DFT results

bare (100) face of TiN, MoO2Cl2 adsorbed on a full inhibitor layer of HCOOH (bound by HCOOH → CHO2* + ½ H2; 5.6 per nm²), 10 Pa gas pressure, 1.78 nm² cell by transition-state theory on rev-vdW-DF2//r2SCAN+rVV10 (remark: not checked against measurements; with estimated vibrations) → log10 of the equilibrium fractional coverage by the intact molecule, ignoring reactions (400 °C) -9.9
OH-terminated amorphous TiO₂ (4.1 OH nm⁻²), dimethylbis(methylcyclopentadienyl)hafnium adsorbed, 10 Pa gas pressure, 1.46 nm² cell by transition-state theory on rev-vdW-DF2//r2SCAN+rVV10 (remark: not checked against measurements; one patch of a glass that a learned potential made) → log10 of the equilibrium fractional coverage by the intact molecule, ignoring reactions (250 °C) -5.2
β-Si3N4(0001) with 6.0 OH and 6.0 NH per nm², acetylacetone (enol) adsorbed, 1.50 nm² cell, gas at 10 Pa by transition-state theory on r2SCAN+rVV10 (remark: not checked against measurements; the slab has a lower form) → log10 of the equilibrium fractional coverage by the intact molecule, ignoring reactions (250 °C) -6.2
clean Ru(0001), MoO2Cl2 adsorbed on a full inhibitor layer of acetylacetone (enol) (bound by Hacac → C5H7O2* + ½ H2; 2.5 per nm²), 10 Pa gas pressure, 1.57 nm² cell by transition-state theory on r2SCAN+rVV10 (remark: not checked against measurements; with estimated vibrations) → log10 of the equilibrium fractional coverage by the intact molecule, ignoring reactions (400 °C) -5.3
OH-terminated amorphous Al₂O₃ (7.2 OH nm⁻²), MoCl5 adsorbed on a full inhibitor layer of iodoethane (bound by EtI + H* → C2H5* + HI; 4.5 per nm²), 10 Pa gas pressure, 1.11 nm² cell by transition-state theory on r2SCAN+rVV10 (remark: not checked against measurements; one patch of a glass that a learned potential made; the slab has a lower form; with estimated vibrations) → log10 of the equilibrium fractional coverage by the intact molecule, ignoring reactions (400 °C) -6.4
clean Cu(111), tricarbonyl(2,3-dimethylbutadiene)ruthenium adsorbed on a full inhibitor layer of pyridine (bound by pyridine → C5H4N* + ½ H2; 4.7 per nm²), 10 Pa gas pressure, 1.48 nm² cell by transition-state theory on optB88-vdW//r2SCAN+rVV10 (remark: not checked against measurements; with estimated vibrations) → log10 of the equilibrium fractional coverage by the intact molecule, ignoring reactions (250 °C) -9.1
OH-terminated amorphous HfO₂ (6.7 OH nm⁻²), trimethylindium adsorbed, 10 Pa gas pressure, 1.19 nm² cell by transition-state theory on r2SCAN+rVV10 (remark: not checked against measurements; one patch of a glass that a learned potential made) → log10 of the equilibrium fractional coverage by the intact molecule, ignoring reactions (250 °C) -2.9
amorphous-like RuO₂ layer on Ru(0001) with 3.8 surface OH per nm² (modelling Ru's native oxide), HfCl4 adsorbed on a full inhibitor layer of aniline (bound by aniline + OH* → C6H6N* + H2O; 3.8 per nm²), less one molecule per cell,, 10 Pa gas pressure, 1.57 nm² cell by transition-state theory on r2SCAN+rVV10 (remark: not checked against measurements; its electronic state is in doubt; one patch of a glass that a learned potential made; with estimated vibrations) → log10 of the equilibrium fractional coverage by the intact molecule, ignoring reactions (250 °C) -0.4
bare W(110), bis(ethylcyclopentadienyl)ruthenium adsorbed on a full inhibitor layer of butylphosphonic acid (bound by BuPO3H2 → PC4H10O3* + ½ H2; 5.4 per nm²), less one molecule per cell,, 1.48 nm² cell, gas at 10 Pa by transition-state theory on r2SCAN+rVV10 (remark: not checked against measurements; the reference layer relaxed to a lower form; with estimated vibrations) → log10 of the equilibrium fractional coverage by the intact molecule, ignoring reactions (250 °C) -9.7
clean Mo(110), 1-octanethiol adsorbed, 10 Pa gas pressure, 1.54 nm² cell by transition-state theory on optB88-vdW//r2SCAN+rVV10 (remark: not checked against measurements) → log10 of the equilibrium fractional coverage by the intact molecule, ignoring reactions (250 °C) 0.0
OH-terminated amorphous SiO₂ (4.1 OH nm⁻²), isopropoxodimethylaluminium adsorbed, 10 Pa gas pressure, 1.45 nm² cell by transition-state theory on optB88-vdW//r2SCAN+rVV10 (remark: not checked against measurements; one patch of a glass that a learned potential made; the reference surface relaxed to a lower form; the slab has a lower form) → log10 of the equilibrium fractional coverage by the intact molecule, ignoring reactions (250 °C) 0.0
OH-terminated amorphous InGaZnO₄ (6.9 OH nm⁻²), tetrakis(dimethylamido)hafnium adsorbed on a full inhibitor layer of (dimethylamino)trimethylsilane (bound by SiMe3(NMe2) + H* → SiC3H9* + C2H7N; 3.4 per nm²), 10 Pa gas pressure, 1.16 nm² cell by transition-state theory on optB88-vdW//r2SCAN+rVV10 (remark: not checked against measurements; one patch of a glass that a learned potential made; the slab has a lower form; with estimated vibrations) → log10 of the equilibrium fractional coverage by the intact molecule, ignoring reactions (250 °C) -7.8